{"formula": "ErSi–ZnO(000-1) interface", "xc": "r²SCAN", "interface energy [J/m²]": -4.81}
{"formula": "PdCu3 on GaP(110)", "xc": "r²SCAN", "interface energy [J/m²]": 0.68}